Simulation summary

compound; case; theory; remark; energy change from the stoichiometric interface, relative to H2 at 0 K, uncorrected [eV per H added]
a shorted capacitor of wurtzite Al0.67Sc0.33N (0001) between Mo(110) electrodes; 8 cation planes thick, ordered alloy with zigzag chains of the rarer cation, bcc Mo strained to fit the film, abrupt single-domain model, with 1/3 H added for each outermost cation at its top interface, polarized away from the top interface; r²SCAN+rVV10; "not checked against measurements; includes any change in the interface's reconstruction"; -0.04